Calculated properties

Compound & System & Theory & Remark & Result \\
\hline
Al(iPr-amd)(C2H5)2 adsorbed on Al-terminated NiAl(100) & iPr-amd: N,N'-diisopropylacetamidinate & rev-vdW-DF2 & this method missed its lab check; a bond is so stretched that an adsorbate may be little more than its pieces & adsorbate binding energy (negative = attractive) -2.19 eV; formation energy relative to Al(s), CH4(g), NH3(g) and H2(g) 6.02 eV \\
AlN(0001)-(2×2) with N_ad atoms on an otherwise H-covered surface & reaction OH* + H* → H2O(g) (recombinative desorption) at an adatom and the nearest rest atom (N-H and Al-OH), surface cell area 1.00 nm² & RPBE//r2SCAN+rVV10 & r2SCAN+rVV10 missed its lab check on barriers; the saddle may be that of another motion & activation barrier 2.76 eV \\
4H-silicon carbide & silicon-site titanium paired with carbon-site sulfur, S = 1/2 defect in 4H, Q = +1, occupying C_k and Si_k, ~Cs symmetry & r2SCAN on HSE06 geometries & not fully relaxed & combined contribution of all carbon atoms to the net spin magnetisation 0.13 electrons; combined contribution of all sulfur atoms to the net spin magnetisation 0.04 electrons; combined contribution of all silicon atoms to the net spin magnetisation 0.15 electrons; combined contribution of all titanium atoms to the net spin magnetisation 0.68 electrons \\
amorphous In-Ga-Zn-O (In:Ga:Zn = 1:4:1) & O atom (bonded to 2 Ga and 1 Zn at 1.84 to 2.00 Å), sample 8, generated by quenching, no defect introduced & LAK on r2SCAN geometries & such values missed their lab check; a learned potential made the glass & ¹⁷O C_Q 4.97 MHz \\
amorphous In-Ga-Zn oxide (In:Ga:Zn = 5:1:6) & O atom (bonded to 1 In, 1 Ga and 2 Zn; 2.51 Å from the defect) at interstitial H (charge -1; as H on metal; nearest metals In at 1.8 Å, Ga at 2.2 Å, Zn at 2.6 Å, Zn at 2.7 Å and Ga at 2.9 Å) & r²SCAN & such values missed their lab check; a learned potential made the glass; usually not the lowest form at this charge; the sign means little, as η is near 1 & ¹⁷O C_Q 1.52 MHz; ηQ 0.90 \\
gaseous MnCp(CO)(PF3) & name: carbonyl(cyclopentadienyl)(trifluorophosphine)manganese & binary-encounter-Bethe (BEB) theory on G0W0 levels//ωB97X-D3(BJ) & not checked against measurements; a ground state's spin is unsure & σ_ion (total, electron impact, 50 eV) 22.1 Å²; σ_ion (total, electron impact, 70 eV) 24.3 Å²; σ_ion (total, electron impact, 100 eV) 24.7 Å²; σ_ion (total, electron impact, 200 eV) 21.0 Å²; σ_ion (total, electron impact, 500 eV) 13.2 Å²; σ_ion (total, electron impact, 1000 eV) 8.19 Å² \\
amorphous oxide of In and Ga in the atomic ratio 2:1 & O atom (bonded to 2 In and 1 Ga; 3.49 Å from the defect) at an O vacancy holding one H (charge -1; as H on metal; the missing O was bonded to 2 In and 1 Ga; nearest metals Ga at 1.9 Å, In at 2.2 Å, In at 2.3 Å, In at 3.0 Å and In at 3.6 Å) & r²SCAN & not checked against measurements; a learned potential made the glass; it may ionize in a larger cell; metals trap two of the electrons, and in HSE06 such forms are almost never as stable as charge +1; includes a lasting rearrangement of the glass; without the cell's charged background, about 0.2 eV higher per unit of positive charge; with the core hole its sign may differ & initial-state oxygen 1s core-electron binding energy minus its mean value in the film without defects -0.03 eV; O 1s BE shift (initial state only, same atom, defective minus pristine) 0.07 eV \\
Si adatom on Pt(111) & - & r2SCAN+rVV10 & this method missed its lab check on barriers; the program warned about an electronic state & minimum activation energy for surface diffusion by hopping 0.365 eV \\